DFT results

According to LAK, Mo<sub>6</sub>PtAl (space group P-4m2) has a DOS within ~0.4 eV of E<sub>F</sub> of 0.692 states/eV per atom.
According to DFT (PBE), TaMo<sub>2</sub>Cu<sub>2</sub>Al<sub>6</sub> (space group Cm) ((001) biaxial strain, ε = -0.8%) has a DOS within ~0.4 eV of E<sub>F</sub> of 0.480 states/eV per atom, a strain energy per atom of 1.327 meV/atom and an average in-plane stress (tensile positive) of -1.647 GPa.
According to DFT (PBE), MoRe<sub>2</sub>O<sub>9</sub> (space group P4/mmm) ((100) biaxial strain, ε = +2%) (remark: doubtful) has a DOS within ~0.4 eV of E<sub>F</sub> of 0.185 states/eV per atom.
According to DFT (r2SCAN), MgP<sub>2</sub>W<sub>2</sub>O<sub>10</sub> (space group P1) has a DOS within ~0.4 eV of E<sub>F</sub> of 0.526 states/eV per atom.